Calculated properties

We ran transition-state theory on ωB97M-V//r2SCAN+rVV10 on tetrakis(dimethylamido)hafnium adsorbed on a full inhibitor layer of (dimethylamino)trimethylsilane (bound by SiMe3(NMe2) + H* → SiC3H9* + C2H7N; 0.7 per nm²) on methylated amorphous SiO2 with 2.8 Si-CH3/nm² and 1.4 OH/nm² (model of SiOCH) (surface cell area 1.45 nm², p = 10 Pa) (remark: not checked against measurements; one patch of a glass that a learned potential made; the slab may have a lower form; with estimated vibrations) and found that its log10 of the equilibrium site occupancy (fraction of sites) by the intact molecule at 250 °C, neglecting reactions is -6.9.

We ran transition-state theory on rev-vdW-DF2//r2SCAN+rVV10 on tetrakis(dimethylamido)hafnium adsorbed on a full inhibitor layer of 2,2,6,6-tetramethyl-3,5-heptanedione (enol) (bound by Hthd → C11H19O2* + ½ H2; 1.9 per nm²) on clean Ru(0001) (surface cell area 1.57 nm², p = 10 Pa) (remark: not checked against measurements; with estimated vibrations) and found that its log10 of the equilibrium site occupancy (fraction of sites) by the intact molecule at 250 °C, neglecting reactions is -10.7.

When methoxo(methyl)bis(methylcyclopentadienyl)hafnium adsorbed on a full inhibitor layer of acetylacetone (enol) (bound by Hacac + NH2* → C5H7O2* + NH3; 3.4 per nm²), less one molecule per cell, on amorphous Si3N4 surface with 4.3 NH2 nm⁻² and 4.3 NH nm⁻² (surface cell area 1.16 nm², p = 10 Pa) is calculated with transition-state theory on r2SCAN+rVV10 (remark: not checked against measurements; one patch of a glass that a learned potential made; the slab has a lower form; with estimated vibrations), the log10 of the equilibrium site occupancy (fraction of sites) by the intact molecule at 250 °C, neglecting reactions is -7.0.

When tricarbonyl(trimethylenemethane)ruthenium adsorbed on a full inhibitor layer of butanethiol (bound by BuSH + OH* → C4H9S* + H2O; 3.3 per nm²) on OH-terminated amorphous HfO2 (6.7 OH nm⁻²) (surface cell area 1.19 nm², p = 10 Pa) is calculated with transition-state theory on r2SCAN+rVV10 (remark: not checked against measurements; one patch of a glass that a learned potential made; with estimated vibrations), the log10 of the equilibrium site occupancy (fraction of sites) by the intact molecule at 250 °C, neglecting reactions is -7.7.

When MoO2Br2 adsorbed on a full inhibitor layer of bis(dimethylamino)dimethylsilane (bound by SiMe2(NMe2)2 + H* → SiC4H12N* + C2H7N; 1.8 per nm²) on OH-terminated amorphous Al2O3 (7.2 OH nm⁻²) (surface cell area 1.11 nm², p = 10 Pa) is calculated with transition-state theory on r2SCAN+rVV10 (remark: not checked against measurements; one patch of a glass that a learned potential made; the slab has a lower form; with estimated vibrations), the log10 of the equilibrium site occupancy (fraction of sites) by the intact molecule at 400 °C, neglecting reactions is -4.2.

When Mo(CO)6 adsorbed on a full inhibitor layer of trichloro(propyl)silane (bound by Si(nPr)Cl3 → SiC3H7* + 3 Cl*; 1.3 per nm²) on clean W(110) (surface cell area 1.48 nm², p = 10 Pa) is calculated with transition-state theory on r2SCAN+rVV10 (remark: not checked against measurements; the adsorbed molecule has taken so much charge that it has all but reacted; the inhibitors move aside, over an unknown barrier; with estimated vibrations), the log10 of the equilibrium site occupancy (fraction of sites) by the intact molecule at 250 °C, neglecting reactions is 0.0.